First-principles data

Formula & System & Functional & Remark & Result \\
\hline
trivalent silicon defect bonded to three Si atoms near the interface of Hf0.5Zr0.5O2/SiO2 on Si(001) & 0.6 Å beneath the top (001) surface of Si in contact with SiO2, interface 1 & hybrid DFT (HSE06) & one site in one model; this method missed its lab check & isotropic Si-29 hyperfine coupling of the atom with the most spin (charge state 0) -263.7 MHz \\
oxygen vacancy (V_O) close to the interface between amorphous Al2O3 and amorphous SiO2 & 1.4 Å from interface 2 in a-SiO2, coordinated by 1 Al and 1 Si & hybrid DFT (HSE06) & one site in one model; this method missed its lab check & isotropic Si-29 hyperfine coupling of the atom with the most spin (charge state +1) -961.4 MHz \\
interstitial H near the interface of SiO2 on Si0.75Ge0.25(001) strained to Si & 2.0 Å into the amorphous SiO2 from interface 2, bonded to 1 O at charge +1, bonded to 1 H at charge -1 & hybrid DFT (HSE06) & one site in one model; the defect moves or rebonds away from this site; this method missed its lab check & isotropic Si-29 hyperfine coupling of the atom with the most spin (charge state 0) -274.2 MHz \\
(111) silicon with a SiO2 overlayer & Si dangling bond (backed by three Si, a centre of the Pb family) near the interface, located in Si, interface 2 at a distance of 0.9 Å & hybrid DFT (HSE06) & one site in one model; this method missed its lab check & isotropic Si-29 hyperfine coupling of the atom with the most spin (charge state 0) -270.5 MHz \\
interstitial H near the interface of Si3N4 on the polar faces of GaN & in a-Si3N4, 1.8 Å from the Si3N4/GaN(000-1) interface (N face, interface 2), bound to 1 N for q = +1 and 1 Si for q = -1 & hybrid DFT (HSE06) & one site in one model; the H stays a proton, with its electrons on the stack's own atoms; this method missed its lab check & isotropic Si-29 hyperfine coupling of the atom with the most spin (charge state 0) -500.0 MHz \\
O vacancy near the interface of a SiO2 layer on top of Si3N4 & 2-coordinated site (all Si) in amorphous Si3N4, 0.2 Å away from interface 1 & hybrid DFT (HSE06) & one site in one model; the carrier is trapped on other atoms nearby; this method missed its lab check & isotropic Si-29 hyperfine coupling of the atom with the most spin (charge state -1) -1075.7 MHz \\
O vacancy near the interface of a HfO2 and SiO2 bilayer on Si(001), HfO2 outermost & lower Si(001)/a-SiO2 interface (interface 4), 2.6 Å into the a-SiO2, site bonded to 2 Si & hybrid DFT (HSE06) & one site in one model; this method missed its lab check & isotropic Si-29 hyperfine coupling of the atom with the most spin (charge state +1) -1281.1 MHz \\
Si vacancy with added H near the interface of HfO2/SiO2 on Si0.75Ge0.25(001) strained to Si & 3.1 Å below interface 1 on the Si0.75Ge0.25 side, top SiO2/Si0.75Ge0.25(001) interface & hybrid DFT (HSE06) & one site in one model; this method missed its lab check & isotropic Si-29 hyperfine coupling of the atom with the most spin (charge state -2) -585.7 MHz \\